Relaxed structures from a DFT study of NF3 adsorbed on Si(100)-(2×1), with one F on each dimer atom

They can include metastable forms and reference structures, such as a clean host or a free molecule. Learned potentials proposed many of the starting structures, and made any amorphous part.

A slab (F11H16NSi56), relaxed in r2SCAN+rVV10 with the first 32 atoms held:
84
Lattice="10.8715 0 0 0 10.8715 0 0 0 27" pbc="T T F"
H 0.805 0.805 5.004
H 6.24 0.804 5
H 1.912 1.912 5.004
H 7.35 1.914 5
H 3.523 3.523 5.004
H 8.957 3.522 5
H 4.63 4.63 5.004
H 10.068 4.632 5
H 0.804 6.24 5
H 6.241 6.241 5.004
H 7.348 7.348 5.004
H 1.914 7.35 5
H 3.522 8.957 5
H 8.959 8.959 5.004
H 4.632 10.068 5
H 10.066 10.066 5.004
Si 0 0 5.927
Si 5.436 0 5.927
Si 2.718 2.718 5.927
Si 8.154 2.718 5.927
Si 0 5.436 5.927
Si 5.436 5.436 5.927
Si 2.718 8.154 5.927
Si 8.154 8.154 5.927
Si 4.077 1.359 7.286
Si 9.513 1.359 7.286
Si 1.359 4.077 7.286
Si 6.795 4.077 7.286
Si 4.077 6.795 7.286
Si 9.513 6.795 7.286
Si 1.359 9.513 7.286
Si 6.795 9.513 7.286
Si 8.135 0.019 8.643
Si 5.454 2.699 8.642
Si 10.852 2.74 8.643
Si 8.176 5.417 8.643
Si 2.697 5.455 8.643
Si 0.02 8.132 8.643
Si 5.418 8.173 8.643
Si 2.737 10.854 8.642
Si 1.36 1.362 9.931
Si 4.074 4.076 9.931
Si 6.799 6.796 9.93
Si 9.512 9.509 9.93
Si 6.796 1.361 10.065
Si 9.518 4.082 10.071
Si 1.354 6.79 10.071
Si 4.075 9.512 10.065
Si 2.713 2.723 11.265
Si 5.438 5.435 11.251
Si 8.158 8.149 11.265
Si 0.001 10.87 11.251
Si 5.435 0.001 11.453
Si 8.156 2.722 11.453
Si 0 5.436 11.479
Si 2.714 8.152 11.453
Si 9.568 1.305 12.715
Si 4.024 1.413 12.722
Si 6.742 4.135 12.72
Si 4.131 6.739 12.715
Si 6.847 9.461 12.721
Si 1.302 9.565 12.721
Si 1.416 4.021 12.751
Si 9.457 6.851 12.752
Si 2.221 0.494 13.923
Si 0.504 2.196 13.929
Si 4.943 3.215 13.923
Si 3.24 4.932 13.929
Si 7.633 5.944 13.935
Si 5.928 7.659 13.921
Si 10.363 8.675 13.935
Si 8.649 10.38 13.921
F 2.608 0.104 15.428
F 0.102 2.527 15.446
F 5.332 2.828 15.428
F 2.911 5.333 15.446
F 0.029 5.412 15.381
F 5.534 8.047 15.424
F 8.261 10.774 15.424
F 7.962 5.558 15.453
F 10.749 8.347 15.454
N 0.4 5.041 16.706
F 10.051 4.76 17.253
F 0.688 6.26 17.251

A slab (F11H16NSi56), relaxed in r2SCAN+rVV10 with the first 32 atoms held:
84
Lattice="10.8715 0 0 0 10.8715 0 0 0 27" pbc="T T F"
H 0.805 0.805 5.004
H 6.24 0.804 5
H 1.912 1.912 5.004
H 7.35 1.914 5
H 3.523 3.523 5.004
H 8.957 3.522 5
H 4.63 4.63 5.004
H 10.068 4.632 5
H 0.804 6.24 5
H 6.241 6.241 5.004
H 7.348 7.348 5.004
H 1.914 7.35 5
H 3.522 8.957 5
H 8.959 8.959 5.004
H 4.632 10.068 5
H 10.066 10.066 5.004
Si 0 0 5.927
Si 5.436 0 5.927
Si 2.718 2.718 5.927
Si 8.154 2.718 5.927
Si 0 5.436 5.927
Si 5.436 5.436 5.927
Si 2.718 8.154 5.927
Si 8.154 8.154 5.927
Si 4.077 1.359 7.286
Si 9.513 1.359 7.286
Si 1.359 4.077 7.286
Si 6.795 4.077 7.286
Si 4.077 6.795 7.286
Si 9.513 6.795 7.286
Si 1.359 9.513 7.286
Si 6.795 9.513 7.286
Si 8.134 0.023 8.642
Si 5.455 2.7 8.643
Si 10.849 2.738 8.642
Si 8.172 5.417 8.643
Si 2.701 5.456 8.643
Si 0.022 8.134 8.642
Si 5.416 8.171 8.643
Si 2.738 10.85 8.642
Si 1.356 1.357 9.925
Si 4.08 4.08 9.934
Si 6.792 6.792 9.934
Si 9.515 9.516 9.925
Si 6.795 1.363 10.07
Si 9.509 4.077 10.07
Si 1.363 6.795 10.07
Si 4.077 9.509 10.069
Si 2.714 2.717 11.247
Si 8.155 8.158 11.247
Si 0.001 0 11.256
Si 5.437 5.435 11.275
Si 5.436 0 11.454
Si 8.149 2.723 11.469
Si 0.001 5.436 11.455
Si 2.723 8.149 11.469
Si 9.568 1.304 12.726
Si 4.016 1.414 12.713
Si 1.414 4.018 12.717
Si 9.458 6.856 12.713
Si 6.854 9.459 12.717
Si 1.304 9.568 12.727
Si 6.738 4.134 12.755
Si 4.136 6.737 12.752
Si 2.216 0.504 13.926
Si 0.503 2.216 13.926
Si 4.922 3.205 13.938
Si 3.207 4.924 13.942
Si 7.667 5.95 13.938
Si 5.948 7.665 13.942
Si 10.368 8.656 13.926
Si 8.656 10.369 13.926
F 2.61 0.119 15.43
F 0.116 2.608 15.431
F 5.299 2.736 15.424
F 2.757 5.307 15.43
F 8.136 5.573 15.425
F 5.564 8.115 15.43
F 10.753 8.262 15.43
F 8.265 10.757 15.431
F 5.455 5.42 16.257
N 6.117 4.747 17.312
F 5.05 4.297 18.042
F 6.553 5.807 18.062

A slab (F11H16NSi56), relaxed in r2SCAN+rVV10 with the first 32 atoms held:
84
Lattice="10.8715 0 0 0 10.8715 0 0 0 27" pbc="T T F"
H 0.805 0.805 5.004
H 6.24 0.804 5
H 1.912 1.912 5.004
H 7.35 1.914 5
H 3.523 3.523 5.004
H 8.957 3.522 5
H 4.63 4.63 5.004
H 10.068 4.632 5
H 0.804 6.24 5
H 6.241 6.241 5.004
H 7.348 7.348 5.004
H 1.914 7.35 5
H 3.522 8.957 5
H 8.959 8.959 5.004
H 4.632 10.068 5
H 10.066 10.066 5.004
Si 0 0 5.927
Si 5.436 0 5.927
Si 2.718 2.718 5.927
Si 8.154 2.718 5.927
Si 0 5.436 5.927
Si 5.436 5.436 5.927
Si 2.718 8.154 5.927
Si 8.154 8.154 5.927
Si 4.077 1.359 7.286
Si 9.513 1.359 7.286
Si 1.359 4.077 7.286
Si 6.795 4.077 7.286
Si 4.077 6.795 7.286
Si 9.513 6.795 7.286
Si 1.359 9.513 7.286
Si 6.795 9.513 7.286
Si 8.14 0.014 8.642
Si 5.481 2.673 8.624
Si 10.864 2.736 8.642
Si 2.689 5.465 8.64
Si 0.003 8.151 8.638
Si 5.418 8.162 8.642
Si 8.161 5.424 8.656
Si 2.731 10.865 8.656
Si 4.096 4.057 9.867
Si 1.367 1.388 9.972
Si 6.766 6.786 9.971
Si 9.504 9.52 9.956
Si 6.811 1.343 10.073
Si 9.532 4.083 10.051
Si 1.335 6.819 10.053
Si 4.072 9.494 10.05
Si 0.001 0.018 11.282
Si 2.78 2.766 11.271
Si 5.388 5.372 11.27
Si 8.134 8.151 11.284
Si 8.198 2.716 11.432
Si 5.439 10.827 11.432
Si 0 5.451 11.454
Si 2.703 8.155 11.453
Si 4.036 1.369 12.689
Si 6.784 4.119 12.689
Si 1.614 4.235 12.696
Si 3.92 6.54 12.693
Si 9.447 6.854 12.75
Si 1.3 9.58 12.749
Si 9.625 1.369 12.761
Si 6.786 9.402 12.762
N 2.71 5.445 13.487
Si 2.228 0.529 13.934
Si 0.631 2.368 13.929
Si 7.627 5.926 13.935
Si 5.787 7.524 13.929
Si 10.34 8.688 13.929
Si 8.636 10.392 13.941
Si 5.473 2.681 13.986
F 6.468 1.688 14.745
Si 2.209 5.948 15.039
F 4.678 3.474 15.11
F 0.662 5.677 15.174
F 2.479 7.495 15.171
F 2.635 0.162 15.439
F 0.239 2.712 15.443
F 7.991 5.518 15.44
F 5.438 7.91 15.443
F 10.666 8.363 15.464
F 8.335 10.691 15.481
F 2.92 5.244 16.235
